Simulation summary

hexagonal AuCa$_{2}$P$_{2}$Pd (P$\bar{6}$m2) was studied in DFT (PBEsol), where its bulk elastic modulus equals 84 GPa.
Within DFT (PBEsol), cubic BiK$_{2}$Na (F$\bar{4}$3m) is found to have a bulk elastic modulus of 15 GPa.
cubic InLaSrZn (F$\bar{4}$3m) was studied in DFT (PBEsol), where its bulk elastic modulus equals 42 GPa.
Within DFT (PBEsol), La3Bi2Te (Immm) is found to have a bulk elastic modulus of 56 GPa.
Al2CO (I-42d) was studied in r2SCAN meta-GGA, where its bulk elastic modulus equals 168 GPa.
Within DFT (PBEsol), rhombohedral Mg$_{4}$S$_{5}$Se$_{3}$Zn$_{4}$ (R3m) is found to have a bulk elastic modulus of 61 GPa.
Within MACE-MPA-0 (machine-learned potential), TiW2NbC2 (Pm, monoclinic) is found to have a bulk elastic modulus of 277 GPa.
orthorhombic Ag$_{2}$BaCd$_{4}$SrZn$_{2}$ (Amm2) was studied in HSE06 hybrid DFT, where its bulk elastic modulus equals 40 GPa.
Within DFT (PBEsol), Al2AsSb (P-4m2) is found to have a bulk elastic modulus of 62 GPa.
triclinic Cd$_{4}$Mg$_{2}$SSe$_{3}$Te$_{2}$ (P1) was studied in DFT (PBEsol), where its bulk elastic modulus equals 48 GPa.
Within DFT (PBEsol), tetragonal magnesium germanium nitride (I$\bar{4}$2d) is found to have a bulk elastic modulus of 155 GPa.
Na2AgAsS4 (I-4) was studied in DFT (PBEsol), where its bulk elastic modulus equals 31 GPa.
tetragonal CGe$_{4}$Si$_{5}$ (I$\bar{4}$m2) was studied in GFN1-xTB (tight binding), where its bulk elastic modulus equals 95 GPa.
Within BEEF-vdW, In2Bi2Se5 (P-3m1) is found to have a bulk elastic modulus of 19 GPa.
NiCuTe (P4/nmm) was studied in DFT (PBEsol), where its bulk elastic modulus equals 115 GPa.
TaV2MoO6 (R3) was studied in DFT (PBEsol) (remark: doubtful: it relaxed to a cell whose proportions differ from the given one's by over 8%), where its bulk elastic modulus equals 215 GPa.
Within DFT (PBEsol), rhombohedral Se$_{2}$Te$_{3}$Zn$_{5}$ (R3m) is found to have a bulk elastic modulus of 55 GPa.
tetragonal BiOS (I4/mmm) was studied in PET-OMAD-S (machine-learned potential), where its bulk elastic modulus equals 74 GPa.
Within PET-OMAD-S (machine-learned potential), rhombohedral As$_{2}$BrCa$_{4}$H (R$\bar{3}$m) is found to have a bulk elastic modulus of 30 GPa.
trigonal Al$_{2}$InN$_{2}$P (P3m1) was studied in PET-MAD-S 1.6 (machine-learned potential), where its bulk elastic modulus equals 127 GPa.
Within DFT (PBEsol), monoclinic Al$_{2}$As$_{2}$GaInSb$_{2}$ (Cm) is found to have a bulk elastic modulus of 57 GPa.
Experiment gives AgGaS2 (I-42d) a bulk modulus of 66.8 GPa. Within PET-OMAD-S (machine-learned potential), chalcopyrite AGS (I$\bar{4}$2d) is found to have a bulk elastic modulus of 68 GPa.
cubic GaNiRuZn (F$\bar{4}$3m) was studied in HSE06 hybrid DFT, where its bulk elastic modulus equals 192 GPa.
Within DFT (PBEsol), orthorhombic AgAl$_{2}$MgSr (Imm2) is found to have a bulk elastic modulus of 54 GPa.